Relaxed structures from a DFT study of the aqueous cleavage of the Si-C bond of Si(OH)F2-CH2SiH3 (a cluster model of SiC or SiCO) by two HF; 3 further explicit waters, its parts already together

They can include metastable forms and fragments. Learned potentials proposed many of the starting structures.

The reactants' complex (1 C, 4 F, 14 H, 4 O and 2 Si atoms, singlet), relaxed in B3LYP-D4 in a continuum of water:
25
pbc="F F F"
O -0.195 1.232 0.601
Si -0.536 0.034 1.626
F 0.778 -0.899 1.807
F -0.747 0.617 3.112
C -1.974 -0.944 1.086
Si -3.555 0.001 0.691
F 3.364 1.657 -0.961
F 2.003 2.525 0.657
O 2.121 -2.199 -0.403
O 2.127 -0.218 -2.054
O -0.28 0.653 -2.119
H 0.654 1.766 0.651
H -1.68 -1.504 0.181
H -2.199 -1.69 1.869
H -3.34 0.894 -0.475
H -3.971 0.826 1.853
H -4.64 -0.958 0.369
H 2.656 0.545 -1.624
H 2.68 2.112 -0.129
H 3.011 -2.53 -0.199
H 1.766 -1.878 0.445
H 2.148 -1.009 -1.405
H 1.148 0.096 -2.122
H -0.94 -0.04 -2.281
H -0.399 0.91 -1.177

The products' complex (1 C, 4 F, 14 H, 4 O and 2 Si atoms, singlet), relaxed in B3LYP-D4 in a continuum of water:
25
pbc="F F F"
O -1.283 1.019 0.851
Si -1.055 2.542 0.193
F 0.544 2.516 0.764
F -2.643 2.574 -0.375
C 0.839 -0.575 -1.731
Si -0.927 -1.065 -2.094
F -0.496 2.756 -1.324
F -1.328 3.894 1.065
O 2.513 0.726 1.361
O 0.298 -2.959 1.119
O 0.397 -0.549 2.03
H -2.173 0.651 0.74
H 1.455 -1.468 -1.539
H 1.272 -0.031 -2.585
H -1.786 0.121 -2.343
H -0.997 -1.937 -3.298
H -1.521 -1.824 -0.96
H 1.306 -0.141 1.78
H -0.467 -3.085 0.532
H 0.888 0.073 -0.845
H 2.961 0.348 0.587
H 0.342 -1.498 1.653
H 0.172 -3.603 1.836
H -0.298 0.036 1.567
H 1.99 1.479 1.014

The reactants' complex (1 C, 4 F, 14 H, 4 O and 2 Si atoms, singlet), relaxed in B3LYP-D4 in a continuum of water:
25
pbc="F F F"
O 1.011 0.556 -0.044
Si 1.114 -0.058 1.449
F 0.713 -1.625 1.397
F 2.653 -0.105 1.919
C 0.08 0.857 2.637
Si 0.273 2.731 2.676
F 2.123 -0.695 -2.035
F -1.335 0.361 -3.566
O -1.25 -2.297 -0.725
O 0.24 -1.807 -2.953
O -1.594 0.414 -1.171
H 1.483 0.125 -0.808
H -0.977 0.629 2.409
H 0.284 0.461 3.648
H 1.692 3.102 2.902
H -0.175 3.319 1.39
H -0.551 3.291 3.776
H -0.726 0.675 -0.794
H -0.304 -1.101 -3.367
H -0.702 -2.405 0.071
H -1.921 -2.996 -0.682
H -0.297 -2.104 -2.173
H 1.283 -1.211 -2.466
H -1.657 -0.545 -0.945
H -1.462 0.428 -2.544

An intermediate (1 C, 4 F, 14 H, 4 O and 2 Si atoms, singlet), relaxed in B3LYP-D4 in a continuum of water:
25
pbc="F F F"
O -0.87 0.215 1.232
Si -0.239 -1.334 0.95
F -1.295 -2.503 0.485
F -0.504 -1.738 2.588
C 1.588 -1.685 1.008
Si 2.626 -0.245 1.603
F -0.152 -0.859 -0.759
F -2.982 1.777 -1.77
O -0.898 2.247 -0.278
O 0.963 1.416 -1.815
O -2.311 -0.461 -2.279
H -1.109 0.389 2.155
H 1.964 -1.975 0.014
H 1.777 -2.521 1.703
H 4.06 -0.63 1.698
H 2.187 0.211 2.949
H 2.529 0.912 0.675
H -1.524 -0.663 -1.716
H -1.73 2.178 -0.827
H -0.115 2.044 -0.919
H -0.91 1.436 0.369
H 0.804 0.488 -1.541
H 1.854 1.628 -1.493
H -2.727 0.788 -1.997
H -2.987 -1.115 -2.036

An intermediate (1 C, 4 F, 14 H, 4 O and 2 Si atoms, singlet), relaxed in B3LYP-D4 in a continuum of water:
25
pbc="F F F"
O -0.073 -0.491 -0.507
Si -1.18 -0.32 1.037
F -1.338 1.275 0.667
F -2.186 -1.302 0.203
C 0.21 -0.928 2.098
Si 0.306 -2.795 2.262
F -0.512 2.582 -3.179
F -2.301 -0.18 2.28
O -1.156 -0.063 -2.847
O 2.219 0.917 -0.574
O 0.336 2.879 -0.945
H 0.801 -0.014 -0.51
H 1.183 -0.59 1.707
H 0.09 -0.519 3.114
H 1.419 -3.174 3.171
H -0.958 -3.341 2.821
H 0.544 -3.434 0.943
H -1.005 0.885 -3.055
H -0.506 -0.331 -1.409
H 1.115 2.281 -0.842
H -2.12 -0.168 -2.818
H 2.843 0.686 -1.281
H 2.744 0.93 0.243
H -0.142 2.727 -2.229
H -0.332 2.488 -0.349

An intermediate (1 C, 4 F, 14 H, 4 O and 2 Si atoms, singlet), relaxed in B3LYP-D4 in a continuum of water:
25
pbc="F F F"
O 2.061 0.441 1.03
Si 0.145 1.189 0.925
F 0.982 2.662 0.964
F 0.2 1.082 2.612
C -1.608 1.9 0.786
Si -3.022 0.695 0.72
F 0.419 1.138 -0.809
F -0.236 -0.488 0.85
O -0.88 -2.313 -1.042
O 2.944 -1.585 -0.66
O 0.932 -0.949 -2.169
H 2.334 -0.29 0.424
H -1.673 2.537 -0.114
H -1.784 2.567 1.648
H -2.958 -0.187 -0.478
H -4.34 1.395 0.653
H -3.076 -0.184 1.921
H -0.823 -1.733 -0.25
H 2.714 1.149 0.908
H 0.172 -1.575 -1.839
H -1.771 -2.169 -1.398
H 2.923 -2.48 -0.282
H 3.851 -1.459 -0.986
H 0.725 -0.07 -1.72
H 1.768 -1.27 -1.693
